With harmonic transition-state theory on optB88-vdW//rev-vdW-DF2, we obtain for the reaction Ir(MeCp)(chd)* → Ir(cyclo[C(CH2)CHCHCHCH])(chd)* + H* on Ir(211) (chd: 1,3-cyclohexadiene) (remark: the same calculation in rev-vdW-DF2 missed its lab check on barriers) a log10 of the forward rate constant in s⁻¹ (200 °C) of -1.9, a log10 of the forward rate constant in s⁻¹ (300 °C) of 0.8, a log10 of the forward rate constant in s⁻¹ (400 °C) of 2.6 and a log10 of the reaction probability per collision from the gas (300 °C) of 0.0.
With harmonic transition-state theory on RPBE//rev-vdW-DF2, we obtain for the step in which adsorbed CH$_{2}$C(C)C(CH)CH$_{2}$ and adsorbed O react to give adsorbed CH$_{2}$C(C)C(C)CH$_{2}$ and adsorbed OH on Ru(10-15) a log10 of the forward rate constant in s⁻¹ (200 °C, per site at unit coverages) of -2.1, a log10 of the forward rate constant in s⁻¹ (300 °C, per site at unit coverages) of 0.6, a log10 of the forward rate constant in s⁻¹ (400 °C, per site at unit coverages) of 2.5 and a log10 of the backward rate constant in s⁻¹ (300 °C, per site at unit coverages) of -0.7.